Calculated properties

beta-SnTe, +2% biaxial strain in the (111) plane, other dimensions held / N12 / E(ε) − E(0) 6.574 meV atom⁻¹ / ⟨σ<sub>∥</sub>⟩ (tension positive) 1.713 GPa
Be<sub>4</sub>OSe<sub>3</sub> (space group P-43m), -2% uniaxial strain along [110] / DFT (r2SCAN) / calculated smallest valence-to-conduction band gap at the same k-point 2.041 eV
Cu<sub>3</sub>Mg<sub>2</sub>Sb (space group P-3m1) / DFT (PBEsol) / near-Fermi-level density of states (DOS, window half-width ≈ 0.2 eV) 0.301 states/eV per atom / C11 114.7 GPa / C12 71.23 GPa / C13 61.39 GPa / C33 111.2 GPa / C44 1.79 GPa
CsN<sub>3</sub> (space group R-3m) / PET-MAD-S 1.6 (machine-learned potential) / V/N 27.9 Å^3/atom
B<sub>4</sub>InN<sub>5</sub> (space group Imm2) / DFT (r2SCAN) / CBM effective mass 0.51 m_0
InSbSc<sub>2</sub> (space group R-3m) / hybrid DFT (HSE06) / C13 47.10 GPa / C33 104.2 GPa / C44 47.56 GPa / ν<sub>H</sub> 0.294 / longitudinal acoustic velocity (polycrystalline average) 4.331 km/s / S-wave velocity of the polycrystalline material 2.338 km/s
SrMgO2 (space group R-3m) / PBEsol+D3(BJ) (remark: doubtful: it includes the strain energy of another functional's geometry) / E<sub>f</sub> -2.76 eV/atom
AgCaSe<sub>3</sub>Y (space group Cmcm) / DFT (r2SCAN) / E<sub>f</sub> -1.68 eV/atom
AlIn<sub>3</sub>Mg<sub>2</sub>Se<sub>8</sub> (space group R-3m) / DD-RSH-CAM / calculated VBM–CBM gap 2.14 eV
CuI<sub>2</sub>Rb<sub>3</sub> (space group Immm), +1.5% biaxial strain in the (001) plane / hybrid DFT (HSE06) (remark: without LO-TO splitting) / top zone-centre optical mode 70 1/cm
Si<sub>2</sub>TaW (space group Amm2) / PET-OMat-S (machine-learned potential) / softest optical mode frequency at q = 0 (negative if unstable) 118.0 1/cm
Cu<sub>2</sub>LaMg (space group Fm-3m), +3.6% biaxial strain in the (111) plane / optB88-vdW / calculated VBM–CBM gap 0.00 eV